HSE run on ordered ZnGe0.5Sn1.5O3 in Cm, #8 finished: calculated direct band gap = 2.214 eV
GGA-PBEsol run on Ni2AuSn4 in R-3m, #166, 2.5 GPa finished: volume per atom = 19.0 A^3/atom
GGA-PBEsol run on LaAu4Zn3 in P4/mmm, #123 finished: E_form = -0.36 eV atom⁻¹
r²SCAN run on La3Pd4Zn4 in Immm, #71 finished: Debye temperature (elastic) = 184.0 K
SOGGA run on Pb2Ga2O5 in Immm, #71 finished: volume per atom = 21.2 A^3/atom
GW (G0W0@r2SCAN) run on ordered GeSe0.5Te0.5 in Cm, #8, biaxial ε∥ = +1.5%, (001) plane finished: calculated VBM–CBM gap = 0.65 eV
r²SCAN run on ordered Cs0.25Li0.75TaSe3 in Im-3, #204 finished: volume per atom = 22.9 A^3/atom
DFT-LDA run on C5N4 in R3c, #161, biaxial ε∥ = +3%, (11-20) plane finished: calculated VBM–CBM gap = 5.99 eV
GGA-PBEsol run on CaCu5-type LaCo5 finished: D_calc = 8.727 g/cc, average nearest-neighbor distance ⟨dNN⟩ = 2.493 Å, a-axis length = 4.929 Å, c = 3.922 Å, average La-site bond length (18 nearest neighbors) = 3.048 Å; vs experiment: density 8.03 g/cm³ (X-ray density), a = 5.108, c = 3.95 Å (degassed, hydrogen removed)
r2SCAN+rVV10 run on BaSr2Mg3O6 in C2, #5 finished: hole effective mass (harmonic mean over directions) = 2.902 m0
r²SCAN run on K4NiP2 in R-3m (remark: not the ground state) finished: largest on-site spin moment = 1.012 μB
rev-vdW-DF2 run on ordered Mg1.5Zn0.5SnO3 in P4mm, #99, 4.5 GPa finished: hole effective mass (harmonic mean over directions) = 1.528 m0
SCAN run on FeNiMn2O6 in R3, #146 (remark: not the ground state; doubtful: so small a gap may close between the k-points) finished: calculated VBM–CBM gap = 0.03 eV
GGA-PBEsol run on Cd2Sn2PSb3 in C2, +1.2% biaxial strain in the (001) plane finished: elastic strain energy = 1.869 meV per atom, average in-plane stress (σxx + σyy)/2 (tensile > 0) = 0.811 GPa
GGA-PBEsol run on In4Al3P5As2 in R3m, #160, +1% uniaxial deformation along [11-20] finished: volume per atom = 24.0 A^3/atom
r2SCAN-L run on Cd2InTaO6 in R3, #146 finished: hole effective mass (harmonic mean over directions) = 3.255 m0